{"formula": "PbSe2Sn", "case": "ultrathin sheet", "xc": "DFT-PBE", "remark": "doubtful: it includes the strain energy of another functional's geometry", "mixing energy relative to isostructural SnSe and PbSe sheets [meV atom⁻¹]": 0.975}